## TaRb2SbO6 in Fm-3m, cubic, temperature: 300
Boltzmann equation in r²SCAN results
average lattice thermal conductivity at 300 K from the Boltzmann transport equation with r2SCAN: 15.39 W/m·K
lowest directional κL at 300 K (r2SCAN): 15.4 W/m·K
ratio of maximum to minimum directional lattice thermal conductivity at 300 K from the Boltzmann transport equation with the r2SCAN functional: 1.00
mean relative phonon linewidth at 300 K (BTE, r2SCAN): 1.13 %
relative coherence contribution to the lattice thermal conductivity at 300 K (BTE, r2SCAN): 2.33 %

## AlZn2CuPd2 in Pmc21, orthorhombic
r²SCAN results
ratio of the second-largest to the largest principal plasma energy: 0.98
solar absorptance of a flat surface: 21 %
visible light transmittance of a film 10 nm thick: 60 %
plasmonic quality factor −ε1/ε2 at 800 nm: 4.42
spectral reflectance at 800 nm: 92 %
variation of reflectance R with polarisation at 800 nm: 0 points